Relaxed structures from a DFT study of the reaction AlH3(N(CH3)3)* → AlH3* + N(CH3)3* on Al/Rh-terminated RhAl(110) precovered with 15.8 Al per nm²

They can include metastable forms and reference structures, such as a clean host or a free molecule. Learned potentials proposed many of the starting structures, and made any amorphous part.

A slab (Al48Rh32), relaxed in rev-vdW-DF2 with the first 32 atoms held:
80
Lattice="10.3569 0 0 -3.4523 9.7646 0 0 0 27.5" pbc="T T F"
Rh 0.863 1.221 6
Al 3.452 1.221 6
Rh 6.042 1.221 6
Al 8.631 1.221 6
Al 0 3.662 6
Rh 2.589 3.662 6
Al 5.178 3.662 6
Rh 7.768 3.662 6
Rh -0.863 6.103 6
Al 1.726 6.103 6
Rh 4.315 6.103 6
Al 6.905 6.103 6
Al -1.726 8.544 6
Rh 0.863 8.544 6
Al 3.452 8.544 6
Rh 6.042 8.544 6
Al 0 0 8.114
Rh 2.589 0 8.114
Al 5.178 0 8.114
Rh 7.768 0 8.114
Rh -0.863 2.441 8.114
Al 1.726 2.441 8.114
Rh 4.315 2.441 8.114
Al 6.905 2.441 8.114
Al -1.726 4.882 8.114
Rh 0.863 4.882 8.114
Al 3.452 4.882 8.114
Rh 6.042 4.882 8.114
Rh -2.589 7.324 8.114
Al 0 7.324 8.114
Rh 2.589 7.324 8.114
Al 5.179 7.324 8.114
Rh 0.871 1.221 10.227
Rh 6.03 1.224 10.195
Al 8.642 1.233 10.228
Rh 2.58 3.663 10.226
Al 5.167 3.65 10.227
Rh 7.78 3.658 10.196
Rh -0.855 6.103 10.227
Rh 4.304 6.107 10.195
Al 6.916 6.115 10.228
Rh 0.854 8.545 10.226
Al 3.441 8.532 10.226
Rh 6.054 8.54 10.196
Al 3.447 1.219 10.273
Al 0.004 3.664 10.274
Al 1.721 6.102 10.273
Al -1.722 8.546 10.274
Al 5.177 0.023 12.309
Rh 7.767 0 12.28
Al 1.724 2.444 12.336
Al 6.904 2.441 12.305
Al 3.451 4.906 12.309
Rh 6.041 4.882 12.28
Al 8.632 4.86 12.311
Al -0.002 7.326 12.336
Al 5.178 7.323 12.304
Al 6.906 9.742 12.311
Rh 9.477 2.431 12.422
Rh 4.332 2.452 12.417
Rh 2.605 7.334 12.417
Rh 7.751 7.313 12.423
Rh 2.589 0.002 12.458
Rh 0.862 4.885 12.458
Al 8.751 0.879 14.482
Al 5.057 3.986 14.477
Al 7.026 5.761 14.483
Al 3.331 8.869 14.477
Al 1.263 0.285 14.834
Al 5.861 1.548 14.819
Al 3.159 2.155 14.799
Al 0.293 2.703 14.813
Al 7.949 3.316 14.82
Al 2.189 4.574 14.829
Al -0.463 5.167 14.835
Al 4.135 6.43 14.817
Al 1.433 7.037 14.799
Al -1.433 7.585 14.814
Al 6.222 8.199 14.818
Al 0.463 9.457 14.829
